Compound	Space group	System	Method	Remark	Result
CaO in its bulk form	Fm-3m	etch reaction CaO(s) + 2 HCl(g) + CO(g) → CaCl2(CO)(g) + H2O(g)	ωB97M-V//r2SCAN+rVV10	only r2SCAN+rVV10 has a lab check's verdict	ΔE_overall per atom removed 0.56 eV
amorphous In-Zn oxide (In:Zn = 2:1)	-	In atom (bonded to 6 O; 3.00 Å from the defect) at an O vacancy holding two H (charge +2; as one H on metal and a hydroxyl; the missing O was bonded to 4 In; nearest metals In at 1.9 Å, In at 2.0 Å, In at 2.4 Å, In at 2.6 Å and In at 3.3 Å)	LAK on r2SCAN geometries	such values missed their lab check, which had only other elements; a learned potential made the glass; includes a lasting rearrangement of the glass	¹¹⁵In quadrupole coupling C_Q (eQV_zz/h) 211 MHz
Ti atom inserted into amorphous Ga₂O₃	-	midgap Fermi level	r2SCAN+rVV10 on r2SCAN geometries	not checked against measurements; a learned potential made the glass	charge state with the lowest formation energy 4 e
Rh	Fm3̄m	shear plane (001), shear direction [110], remaining stresses zero	PBEsol	not checked against measurements; in r2SCAN an instability sets in before the peak	engineering shear strain γ at the ideal shear strength 18.7 %
bare (0001) face of Ru	-	one impact of a neutral 5 eV Cl atom, impacting along the normal, in-plane distances 0.77 Å from the uppermost Ru and 1.30 Å from an Ru 2.0 Å below the top, at 0 K, when the force on the projectile peaks	r²SCAN	not checked against measurements; one trajectory, not a mean	E_pot relative to the resting slab plus the isolated projectile 1.93 eV
near-interfacial Si_i defect in a SiO₂/Si₃N₄ stack	-	2.4 Å into amorphous Si₃N₄ from interface 1, bonded to 2 N + 1 O + 1 Si at charge +2 and to 2 N + 1 Si at charge -2	r²SCAN	one site in one model; includes a wider rearrangement of the stack; the defect moves or rebonds away from this site; the same calculation in HSE06 missed its lab check	E(+1/0) − E_V, with E_V of amorphous Si₃N₄ 1.04 eV
the gas-phase dissociation NiH(iPr-amd)⁻ → Ni(iPr-amd)⁻ (rearranged) + H	-	iPr-amd: N,N'-diisopropylacetamidinato	ωB97M-V//ωB97X-D3(BJ)	not checked against measurements; spin-contaminated; lacks the spin-orbit correction	ΔE of dissociation at 0 K 3.28 eV
Si–O bond cleavage in SiF₃-OSn(OH)₃ (tin silicate cluster model) by H₃PO₄ in aqueous solution	-	3 additional explicit water molecules, 1 M etchant, associative mechanism	r2SCAN-D4/SMD//B3LYP-D4	this method missed its lab check; in ωB97M-V/SMD it lies below a neighboring minimum, so is no barrier from that side; includes the metal's uptake of water; the metal may hold too few waters; forms with a further bridge, which can be much lower, were left out	Gibbs free energy of the fourth transition state (H transfer) relative to the separated reactants at 25 °C -52.2 kJ mol⁻¹
W on Ga's site near the interface of amorphous HfO2 on amorphous InGa3Zn2O8	-	0.9 Å into the amorphous InGa3Zn2O8 from interface 2, at a site bonded to 4 O	HSE06	one site in one model	total spin moment in charge state +1 0.00 μ_B; shortest bond length of the W atom, to O, charge state +1 1.772 Å; intrinsic atomic orbital (IAO) partial charge of W in charge state +1 1.59 e
stibnite Sb₂S₃	-	zinc dopant on an antimony site, Wyckoff 4c, CN = 6 (S), d_avg = 2.84 Å	HSE06	not checked against measurements	(−1/+1) defect level above the top of the valence band 0.61 eV; (−1/+1) defect level below the bottom of the conduction band 1.23 eV
Pca2_1 Hf₀.₅Zr₀.₅O₂ (011) slab in vacuum (8 cation layers)	-	P ∥ c, alternating Hf/Zr planes, 3 O_ads (peroxo) per face per 37 Å²	r2SCAN on r2SCAN+rVV10 geometries	not checked against measurements	total energy of the corresponding bulk phase relative to the bulk m-phase (P21/c) 54.6 meV per cation; vacuum level of the positively polarized surface relative to the negatively polarized surface -1.17 eV
Si–H bond cleavage by water, assisted by aqueous H₃PO₄, in SiH₂(SiH₃)-H (a cluster model of Si)	-	1 M etchant, +3 explicit H2O, direct reaction, no adduct formed	ωB97M-V/SMD//B3LYP-D4	this method missed its lab check	electronic energy of the pre-reaction complex with respect to the separated reactants -21.4 kJ mol⁻¹; electronic energy of the transition state with respect to the isolated reactants, Si-O bond forming while Si-H breaks with transfer of 3 H 85.6 kJ mol⁻¹; electronic energy of the exit-channel complex relative to the separated-reactant asymptote -54.3 kJ mol⁻¹
H loss from adsorbed AlH(CH₃)₂ to give Al(CH₃)₂* and H* on the Al/Ni termination of NiAl(110) in the presence of preadsorbed Ni (22.4 atoms nm⁻²)	-	surface cell area 0.94 nm²	harmonic transition-state theory on RPBE//rev-vdW-DF2	the surface itself rearranges; the program warned about an electronic state; the layer rearranges into a higher form than its reference, and a lower one may exist; an adsorbed state may be short-lived; it may split as it lands	log10 k_f(200 °C) in s⁻¹ 5.4; log10 k_f(300 °C) in s⁻¹ 6.7; log10 k_f(400 °C) in s⁻¹ 7.7
amorphous In-Ga-O with In:Ga = 3:1	-	O atom (bonded to 3 In; 3.73 Å from the defect) at interstitial H (charge -1; as H on metal; nearest metals In at 1.8 Å, In at 1.9 Å, Ga at 2.8 Å, In at 3.1 Å and In at 3.4 Å)	r²SCAN	such values missed their lab check; a learned potential made the glass; usually not the lowest form at this charge	¹⁷O quadrupole coupling constant (C_Q) 5.26 MHz; quadrupole asymmetry parameter η 0.43
Fe	Im3̄m	(100) cleavage with Al replacing Fe atoms at the fracture plane, Al coverage 3.22 atoms nm⁻² or 1 per 4 primitive 1×1 cells, no net cell charge, cleavage through a 1.39 Å interlayer gap	r2SCAN on rescaled PBEsol geometries	not checked against measurements	ideal work of separation to form two relaxed surfaces 4.57 J m-2
surface reaction SiHCl₃* → SiCl₃* + H* on silicon-terminated tetragonal WSi₂(112) precovered with 4.8 CH₃/nm²	-	surface cell area 1.24 nm²	RPBE//rev-vdW-DF2	the layer rearranges into a higher form than its reference, and a lower one may exist; the reactant is unbound in this method, so this means little	barrier height from the adsorbed reactant to the transition state 2.40 eV